First-principles data

DD-PBE0 on HSE06 geometries run on wurtzite GaN in P63mc, interstitial H next to interstitial N, charge +1, spin 1/2, about C1 symmetry, nucleus: Ga with 4 N at 1.91 to 1.92 Å, 1.91 Å from the atom with the most spin (remark: the isotropic part lacks core polarization) finished: isotropic ⁶⁹Ga hyperfine coupling a = -63.3 MHz, axial ⁶⁹Ga hyperfine coupling b (A∥ = a + 2b) = -1.64 MHz